diamond cubic Si (Fd-3m), In on Si's site next to Zn on Si's site, charge 0, spin 1/2, about Cs symmetry, nucleus: In with 3 Si at 2.52 to 2.54 Å and 1 Zn at 2.89 Å, part of the defect, 3.94 Å from the atom with the most spin by PBEsol on HSE06 geometries (remark: the cell is far too small for this state) -> Voronoi spin population of the atom 0.021 electrons
HfO2 (#29), O vacancy, charge -1, spin 1/2, on the O site with 4 Hf at a mean 2.18 Å, about C1 symmetry, nucleus: Hf with 7 O at 2.03 to 2.26 Å, 5.86 Å from the atom with the most spin by DD-PBE0 on HSE06 geometries (remark: the electron may be partly the host's own) -> Voronoi spin population of the atom 0.004 electrons
4H-SiC, O substituting for C neighboring a Si vacancy, 4H polytype, charge +1, spin 3/2, on the hexagonal site of C and the quasi-cubic site of Si, about Cs symmetry, nucleus: C with 3 Si at 1.84 to 1.85 Å, with the most spin, mean of 3 alike by r2SCAN on HSE06 geometries (remark: a state with opposed spins is lower; not HSE06's ground state) -> Voronoi spin population of the atom 0.756 electrons
low quartz (SiO2), N substituting for O neighboring P substituting for Si, charge +1, spin 1/2, about C1 symmetry, nucleus: N with 1 P at 1.62 Å and 1 Si at 1.75 Å, part of the defect and with the most spin by r2SCAN on HSE06 geometries -> Voronoi spin population of the atom 0.822 electrons